With HSE06 hybrid DFT, we obtain for Mo2Al3 (#12) (remark: without LO-TO splitting) a highest-frequency Γ mode without LO–TO splitting of 391 cm^-1. Calculations on cadmium cyanamide (#166) (-1% equibiaxial strain in (0001)) with r2SCAN+D3(BJ)-ATM (remark: without LO-TO splitting) yield a highest-frequency Γ mode without LO–TO splitting of 2059 cm^-1. Calculations on Ba2SeH2 (#164) (lattice fixed to that of Sr2SeH2) with DFT (PBEsol) (remark: without LO-TO splitting) yield a highest-frequency Γ mode without LO–TO splitting of 870 cm^-1. Calculations on NbCoPb (#216) (lattice fixed to that of NbIrPb) with DFT-LDA (remark: without LO-TO splitting) yield a highest-frequency Γ mode without LO–TO splitting of 179 cm^-1. With DFT (PBEsol), we obtain for ordered Sc0.5Al0.5N (#123) (+1.6% biaxial strain in (001), no Poisson relaxation) (remark: without LO-TO splitting) a highest-frequency Γ mode without LO–TO splitting of 619 cm^-1. With r2SCAN meta-GGA, we obtain for Cu2Al (#139) (remark: without LO-TO splitting) a highest-frequency Γ mode without LO–TO splitting of 302 cm^-1. With DFT (PBEsol), we obtain for SrCu2 (#141) (remark: without LO-TO splitting) a highest-frequency Γ mode without LO–TO splitting of 200 cm^-1. Calculations on LuZrZnCd (#139) with r2SCAN meta-GGA (remark: without LO-TO splitting) yield a highest-frequency Γ mode without LO–TO splitting of 193 cm^-1.